Simulation summary

Hf2ZrC3 (Immm), (001) facet, 9.8 Å slab by MACE-MPA-0 (machine-learned potential) => γ_surf 3.26 J/m²
YSc4N5 (I4/m), (001) surface, 6.8 Å film by DFT-r2SCAN => γ_surf 1.25 J/m²
Pd4Se (P-421c), (001) surface, 11.3 Å film by DFT-PBEsol => γ_surf 1.42 J/m²
Si3CGe2 (P3m1), (11-20) facet, 7.3 Å slab by DFT-PBE (remark: doubtful: it includes the strain energy of another functional's geometry) => γ_surf 0.57 J/m²